Q: What does r²SCAN give for an N vacancy with 2 F atoms added near the interface between SiO2 and the polar faces of GaN (Ga-face GaN(0001)/SiO2, interface no. 1, 1.3 Å on the GaN side) (remark: one site in one model; the defect moves or rebonds away from this site; includes a wider rearrangement of the stack; a lower state of another sort isn't counted; its rebonding leaves an atom further out short of a bond; not checked against measurements)?
A: The binding energy (positive if bound) relative to 2 separate atoms of interstitial F 4.9 Å into the GaN (Fermi level at the VBM of GaN) is 7.68 eV and the binding energy (positive if bound) relative to 2 separate atoms of interstitial F 4.9 Å into the GaN (Fermi level at mid-gap of GaN) is 7.68 eV.

Q: What does HSE give for a Si dangling bond (backed by three N) with added Br near the interface of SiO2 on Si3N4 (6.8 Å into the amorphous Si3N4 from interface 1) (remark: one site in one model)?
A: The spin-only total magnetic moment of the supercell, charge state 0 is 0.00 μ_B, the nearest-neighbor distance of the Br atom, to Si, charge state 0 is 2.253 Å and the partial charge of the bromine atom from intrinsic atomic orbitals, charge state 0 is -0.18 e.

Task: estimate the LAK on r²SCAN geometries result for an O atom (bonded to 3 In at 2.00 to 2.05 Å) in a-InGaO (In:Ga = 1:1) (quenched, defect-free, sample ID 6) (remark: such values missed their lab check; a learned potential made the glass).
Answer: ¹⁷O NMR quadrupolar coupling parameter C_Q 5.50 MHz

Q: What does ωB97M-V/SMD//B3LYP-D4 give for water-induced Ge–Ge bond scission in the GeH2(GeH3)-GeH3 cluster model of germanium in aqueous solution (adduct-free direct route in pure H₂O, 2 explicit waters in addition to the reactants) (remark: this method missed its lab check; in ωB97M-V/SMD it lies below a neighboring minimum, so is no barrier from that side)?
A: The G(TS2, 2 H transfers) − G(separated reactants) at 25 °C is 166.8 kJ/mol.

Q: What does r²SCAN+rVV10 give for a surface Mo atom (bonded to 10 Mo, and to 2 C of the adsorbate; 0.1 Å above the adsorbate-free surface's top heavy atom) beside intact adsorbed RuCp2 on bare Mo(110) surface (surface concentration Γ = 0.89 nm⁻²) (remark: partly dissociated, with a bond stretched by over 18%)?
A: The lower end of the Mo–Mo bond-length range is 2.64 Å, the Mo-Mo bond length (max) is 3.17 Å, the shortest Mo(surface)–C(adsorbate) bond length is 2.28 Å and the Mo-C bond length to adsorbate (max) is 2.54 Å.

Q: What does r²SCAN on HSE06 geometries give for a fluorine–gallium defect pair (F_O–Ga_Zr) in monoclinic ZrO2 (charge +1, spin 1/2, on the O site with 3 Zr at a mean 2.09 Å, about C1 symmetry, nucleus: Zr with 7 O at 2.04 to 2.33 Å, 2.33 Å from the atom with the most spin) (remark: a lower, rearranged state exists)?
A: The ⁹¹Zr quadrupole coupling constant CQ is -36.3 MHz and the Voronoi atomic spin population ρ is -0.012 electrons.

Q: What does HSE06 on r²SCAN+rVV10 geometries give for wurtzite ZnO with germanium substituted on 4.17% of cation sites and a compensating cation-vacancy concentration of 4.17% of cation sites (zero pressure, single Zn44Ge2O48 SQS realization, lowest switching path found with all atoms free to move independently, 48 f.u.) (remark: not checked against measurements)?
A: The ΔEsw (switching barrier) is 30.2 meV per formula unit.

Task: estimate the r²SCAN ΔSCF on r²SCAN+rVV10 geometries result for a C atom (in C2H5Zn; bonded to 2 H, C and Zn) of the adsorbed product of the step Ge-H* + ZnEt2 → Ge-ZnEt* + C2H6 on H/Ge(100)-(2×1) (1 ML, one H per dimer atom) (surface concentration Γ = 0.78 nm⁻²) (remark: its lab check passed, but had no case like this; the product may have lower forms).
Answer: EB(C 1s) (adsorbate-free surface E_vac = 0, calibrated to one experimental line) 288.39 eV

Task: estimate the RPBE//rev-vdW-DF2 result for the reaction P(CH3)3* → P(CH3)2* + CH3* on Al/Cu-terminated η2-CuAl(001) (axes b < c < a) (remark: not checked against measurements).
Answer: reaction energy at infinite separation of the adsorbed species -0.58 eV

Task: estimate the HSE06 on r²SCAN geometries result for an O atom (bonded to 2 In and 1 Ga; 3.43 Å from the defect) at an O vacancy holding two H (charge 0; as two H on metals; the missing O was bonded to 1 In and 2 Ga; nearest metals Ga at 2.0 Å, Ga at 2.2 Å, In at 2.3 Å, Ga at 2.8 Å and Ga at 3.5 Å) in a-InGaO (In:Ga = 1:2) (remark: such values missed their lab check; a learned potential made the glass).
Answer: ¹⁷O NMR quadrupolar coupling parameter C_Q 4.85 MHz

Q: What does PBEsol on HSE06 geometries give for a carbon–vacancy defect pair (C_N–v_B) in c-BN (charge -1, spin 1/2, about Cs symmetry, nucleus: C with 3 B at 1.56 Å, part of the defect, 2.75 Å from the atom with the most spin)?
A: The ¹³C isotropic hyperfine parameter a_iso is 2.95 MHz, the anisotropic ¹³C HFC A_aniso (A∥ = A_iso + 2A_aniso) is -3.48 MHz and the Voronoi atomic spin population ρ is 0.017 electrons.

Q: What does RPBE//r²SCAN+rVV10 give for the etch step *RuI + *I → RuI2(g) (the Ru is an adatom, and takes I from the terrace) on (0001) surface of ruthenium carrying 1.0 I per nm² on the terrace (A = 1.01 nm² per surface cell) (remark: not checked against measurements; its electronic state is in doubt; the open-shell product is less sure)?
A: The energy to desorb the gaseous product is 4.21 eV.

Task: estimate the r²SCAN+rVV10//rev-vdW-DF2 result for the reaction Si2H6* → 2 SiH3* on Co/Si-terminated CoSi(100) precovered with 3.4 CO per nm² (1.17 nm² cell) (remark: the same calculation in rev-vdW-DF2 missed its lab check on clean surfaces' barriers; it may split as it lands; the slab's lower magnetic state isn't used).
Answer: barrier height from the adsorbed reactant to the transition state 0.51 eV

Task: estimate the HISS + transition-state theory with a kT/h prefactor result for an Si2=N• dangling bond near the Si4O5N2/Si(001) interface (3.7 Å into the amorphous Si4O5N2 from interface 2, total charge +1, reaction: N-H → bare N + H on a nearby anion) (remark: one path at one site in one model; a carrier stays in the bands, so the reacting atoms have another charge; not checked against measurements).
Answer: log10 kf (kf in s⁻¹, ZPE-corrected) at 125 °C -25.9 and log10 kf (kf in s⁻¹, ZPE-corrected) at 400 °C -9.8

Task: estimate the r²SCAN result for beryllium diffusion via vacancies in MoN (Pnma) (replacing molybdenum, paired with a molybdenum vacancy, with b < c < a) (remark: this method missed its lab check; the perfect host can distort, which makes this less sure; a structure wasn't relaxed in its final electronic state).
Answer: extrinsic diffusion activation energy (fixed vacancy concentration) 1.90 eV

Q: What does HSE06 on r²SCAN geometries give for Si3Ge (P-4m2) with Tl on 6.25% of the Ge sites (7.5×10²⁰ cm⁻³) (ordered alloy, periodic array of neutral dopants, at the undoped r2SCAN lattice, no spin-orbit coupling) (remark: not checked against measurements)?
A: The VBM energy of the doped crystal relative to the pristine VBM, after alignment at the host cores is 0.238 eV, the band-unfolding weight of the VBM state is 86 %, the Tl-projected weight of the valence-band edge is 7.0 %, the shift of the conduction band minimum on doping, referenced to the host atomic cores is 0.036 eV, the CBM spectral weight is 97 % and the atom-projected weight of Tl at the conduction band edge EC is 3.6 %.

Q: What does HSE give for V_O with NH added, near the amorphous HfO2/amorphous In2O3 interface (depth in a-HfO2 = 2.0 Å, relative to interface 1) (remark: one site in one model; shallow levels aren't counted; the passivant doesn't stay bonded at the defect; the defect moves or rebonds away from this site; a nearby site is lower; a lower state of another sort isn't counted; includes a wider rearrangement of the stack; a more oxidized form may be more stable)?
A: The energetically favored charge state with the Fermi level at the top of the valence band of amorphous In2O3 is 6 e.

Task: estimate the (RPA+rSE)@PBEsol//r²SCAN+rVV10 result for the reaction O(surface) + H2S(g) → S(surface) + H2O(g) on initially bare α-Al2O3(0001), after replacing 10.2 O per nm² by S (A = 1.37 nm² per surface cell) (remark: not checked against measurements; a rebuilt layer, which a real surface needn't reach).
Answer: mean energy of reaction for building up this coverage from zero 0.96 eV

Q: What does binary-encounter-Bethe (BEB) theory on G0W0 levels//ωB97X-D3(BJ) give for gaseous Se(NEtMe)2 (name: bis(ethylmethylamido)selenium) (remark: this method missed its lab check)?
A: The maximum total electron-impact ionization cross section is 27.6 Å².

Q: What does a mean-field microkinetic model on rev-vdW-DF2 (worse than guessing on published processes) give for thermal ALD of Ti5Si3 on Si/Ti-terminated Ti5Si3(0001) from Ti(CH3CH(CH3)O)4, then Si3H8 (doses: 10 Pa for 2 s then 100 Pa for 10 s, with 5 s purges) (remark: this model missed its lab check; the model has no sink for the precursor's carbon, so any that stays limits growth; no growth of Ti5Si3, with solid SiO2 favoured; that may be false, as this functional puts deposition too far uphill)?
A: The net per-cycle Si growth at 200 °C is 0.00 atoms/nm², the net per-cycle Ti growth at 200 °C is 0.00 atoms/nm², the net per-cycle Si growth at 300 °C is 0.00 atoms/nm², the net per-cycle Ti growth at 300 °C is 0.00 atoms/nm², the net per-cycle Si growth at 400 °C is 0.00 atoms/nm² and the net per-cycle Ti growth at 400 °C is 0.00 atoms/nm².

Task: estimate the LC-ωPBE-D3(BJ)/SMD//B3LYP-D4 result for F⁻-induced Si-O bond rupture with NH4⁺ present in the Si(OSiH3)2(OH)-OH cluster model of SiO2 in aqueous media (3 additional explicit water molecules, 1 M preassociated etchant, associative pathway) (remark: this method missed its lab check).
Answer: Gibbs free energy of association of the separated reactants into the reactant complex at 25 °C 10.1 kJ/mol, Gibbs free energy of the first transition state (Si-F bond formation) relative to the separated reactants at 25 °C 45.3 kJ/mol, free energy of intermediate 1 (adduct) at 25 °C with respect to the separated reactants 27.9 kJ/mol, G(TS2, 2 H transfers) − G(separated reactants) at 25 °C 62.9 kJ/mol, G(INT2, adduct) − G(separated reactants) at 25 °C 59.3 kJ/mol and G(INT3, adduct) − G(separated reactants) at 25 °C 64.1 kJ/mol

Q: What does r²SCAN molecular dynamics give for a recoiling Te atom in Sb2Te3 (tetradymite structure, bonded to 3 Sb, 140-atom cell at 0 K, at r2SCAN+rVV10's lattice, kicked along [0.93 -1 0.07 0.06], 19° from pointing at a bonded neighbour, on a line that passes 1.0 Å from the Sb atom 2.8 Å ahead, one trajectory after a recoil of 18.8 eV)?
A: The final number of antimony vacancies (V_Sb) is 0.00, the final number of tellurium vacancies (V_Te) is 1, the number of displaced atoms remaining (interstitial, off-site or antisite) is 2, the number of atoms that replaced another atom of the same element is 0.00 and the final distance of the primary recoil atom from its original lattice site is 4.4 Å.

Q: What does r²SCAN+rVV10 give for the reaction Ga(HCOO)* + F* + HCOOH(g) → Ga(HCOO)2* + HF(g) at a top Ga atom (originally bonded to 5 F) on amorphous GaF3 (a-GaF3) (A = 1.39 nm² per surface cell) (remark: not checked against measurements; one site of one small amorphous model)?
A: The reaction energy of the ligand uptake step is -0.28 eV.

Task: estimate the r²SCAN on HSE06 geometries result for a lanthanum–vacancy defect pair (La_Zr–v_O) in ZrSiO4 (I4_1/amd) (charge +2, spin 1/2, about C1 symmetry, nucleus: O with 1 Si at 1.64 Å and 2 Zr at 2.13 to 2.28 Å, 2.7 Å from the atom with the most spin) (remark: the defect's images may have set the spin's place; in a test radical the isotropic part was over 25% off the all-electron value).
Answer: ¹⁷O isotropic hyperfine coupling constant -5.60 MHz and ¹⁷O anisotropic hfi parameter (A∥ − a)/2 -2.71 MHz